Simulation summary

| formula | space group | case | method | remark | result |
|---|---|---|---|---|---|
| K2CrH5 | P4/mmm | - | PET-OMat-S (machine-learned potential) | not the ground state | G_VRH 13.02 GPa; VRH-averaged elastic modulus E 31.99 GPa; elastic stiffness coefficient c11 38.30 GPa; elastic stiffness coefficient c12 4.17 GPa; elastic stiffness coefficient c13 8.08 GPa; elastic stiffness coefficient c33 66.98 GPa |
| Ru2LaSi2N | I4/mmm, #139 | uniaxial strain ε = +1.5% along [110] | PET-OMat-S (machine-learned potential) | - | softest optical mode frequency at q = 0 (negative if unstable) 49.85 cm-1 |